Calculated properties

crystal  symmetry  case  method  result
Lu3H2Te3F  P-62m  -  r²SCAN  electronic permittivity by r2SCAN 8.97
orthorhombic CoPTa  Pnma  Cu interstitial defect (Cuᵢ)  DFT-LDA  binding energy of one added Cu atom -5.44 eV; volume that one added Cu atom takes up 18.8 Å³; change of the cell's net moment with one Cu atom added 0.00 μB
KZnAl2As3  P42/mmc  -  r2SCAN+rVV10  energy of formation -0.52 eV/atom
tetragonal Cl₄CrCu  P4/mmm  -  r2SCAN with spin-orbit coupling in second variation  orbital moment of the most magnetic atom in r2SCAN -0.028 μB